Computed values

r²SCAN + a Boltzmann size-effect model predicts that LiPtGa2 (space group #225) (monocrystalline with (001) top facet, current flow along [110], zero surface specularity) (remark: not checked against measurements; its bulk resistivity comes from a calculation that missed its lab check) has an electrical resistivity at T = 295 K for a square cross-section interconnect line with 5 nm width of 33.9 μΩ cm, an electrical resistivity at T = 295 K for a square cross-section interconnect line with 10 nm width of 21.7 μΩ cm and an electrical resistivity at T = 295 K for a square cross-section interconnect line with 20 nm width of 15.8 μΩ cm. PBEsol + a Boltzmann size-effect model predicts that Pt2Mo-type VNi2 (single-crystalline, specularity parameter p = 0, average over crystal orientations) (remark: not checked against measurements; its bulk resistivity comes from a calculation that missed its lab check) has an electrical resistivity at T = 295 K for a square cross-section interconnect line with 5 nm width of 42.4 μΩ cm, an electrical resistivity at T = 295 K for a square cross-section interconnect line with 10 nm width of 31.0 μΩ cm, an electrical resistivity at T = 295 K for a square cross-section interconnect line with 20 nm width of 25.3 μΩ cm and an electrical resistivity at T = 295 K for a square cross-section interconnect line with 50 nm width of 22.1 μΩ cm. r²SCAN + a Boltzmann size-effect model gives β-WB (space group #63) (monocrystalline with (111) top facet, current flow along [10-1], zero surface specularity) (remark: not checked against measurements; its bulk resistivity comes from a calculation that missed its lab check) an electrical resistivity at T = 295 K for a square cross-section interconnect line with 5 nm width of 27.2 μΩ cm, an electrical resistivity at T = 295 K for a square cross-section interconnect line with 10 nm width of 20.3 μΩ cm and an electrical resistivity at T = 295 K for a square cross-section interconnect line with 20 nm width of 16.9 μΩ cm. RPBE + a Boltzmann size-effect model predicts that Ti2Rh (space group #139) (single-crystalline, specularity parameter p = 0, average over crystal orientations) (remark: not checked against measurements; its bulk resistivity comes from a calculation that missed its lab check) has an electrical resistivity at T = 295 K for a square cross-section interconnect line with 5 nm width of 43.6 μΩ cm, an electrical resistivity at T = 295 K for a square cross-section interconnect line with 10 nm width of 27.7 μΩ cm, an electrical resistivity at T = 295 K for a square cross-section interconnect line with 20 nm width of 19.7 μΩ cm and an electrical resistivity at T = 295 K for a square cross-section interconnect line with 50 nm width of 14.9 μΩ cm. r²SCAN + a Boltzmann size-effect model predicts that B2 PdCu (space group Pm-3m) ((001) top surface, current along [100], single crystal with fully diffuse surfaces) (remark: not checked against measurements; its bulk resistivity comes from a calculation that missed its lab check) has an electrical resistivity at T = 295 K for a square cross-section interconnect line with 5 nm width of 30.5 μΩ cm, an electrical resistivity at T = 295 K for a square cross-section interconnect line with 10 nm width of 17.8 μΩ cm and an electrical resistivity at T = 295 K for a square cross-section interconnect line with 20 nm width of 11.0 μΩ cm. r²SCAN + a Boltzmann size-effect model predicts that D022 Al3Ta (Al3Ti-type (D0_22) monocrystal with (110) top facet, current flow in the plane of that facet and normal to [1-11], zero surface specularity) (remark: not checked against measurements; its bulk resistivity comes from a calculation that missed its lab check) has an electrical resistivity at T = 295 K for a square cross-section interconnect line with 5 nm width of 170 μΩ cm, an electrical resistivity at T = 295 K for a square cross-section interconnect line with 10 nm width of 99.1 μΩ cm and an electrical resistivity at T = 295 K for a square cross-section interconnect line with 20 nm width of 62.0 μΩ cm. r²SCAN + a Boltzmann size-effect model predicts that Ru2Si (space group #62) (single-crystalline, (110) top surface, in-plane current with I ⟂ [1-10], specularity parameter p = 0 at all surfaces) (remark: not checked against measurements; its bulk resistivity comes from a calculation that missed its lab check) has an electrical resistivity at T = 295 K for a square cross-section interconnect line with 5 nm width of 76.6 μΩ cm, an electrical resistivity at T = 295 K for a square cross-section interconnect line with 10 nm width of 61.1 μΩ cm and an electrical resistivity at T = 295 K for a square cross-section interconnect line with 20 nm width of 53.5 μΩ cm. r²SCAN + a Boltzmann size-effect model predicts that ScGe2 (space group #63) (monocrystalline with (011) top facet, current flow along [100], zero surface specularity) (remark: not checked against measurements; its bulk resistivity comes from a calculation that missed its lab check) has an electrical resistivity at T = 295 K for a square cross-section interconnect line with 5 nm width of 48.9 μΩ cm, an electrical resistivity at T = 295 K for a square cross-section interconnect line with 10 nm width of 33.6 μΩ cm and an electrical resistivity at T = 295 K for a square cross-section interconnect line with 20 nm width of 26.0 μΩ cm.